DFT results

Crystal; System; Functional; Remark; log10 of the net rate per site in s⁻¹ at 150 °C, for this reaction in the absence of competing ones; log10 of the net rate per site in s⁻¹ at 250 °C, for this reaction in the absence of competing ones; log10 of the net rate per site in s⁻¹ at 350 °C, for this reaction in the absence of competing ones; log10 of the net rate per site in s⁻¹ at 450 °C, for this reaction in the absence of competing ones
amorphous SiO2 with 4.1 OH per nm²; "reaction C3H9OSi* + H* → C3H10OSi at a full inhibitor layer of (diethylamino)trimethylsilane (bound by SiMe3(NEt2) + H* → SiC3H9* + C4H11N; 2.8 per nm²), 1.45 nm² cell"; transition-state theory on r2SCAN+rVV10; "this method missed its lab check on layers' densities and losses; a lower path may exist; an unconfirmed saddle; one patch of a glass that a learned potential made; the loss may only thin the layer; the slab has a lower form; with estimated vibrations"; -5.5; -1.4; 1.1; 2.8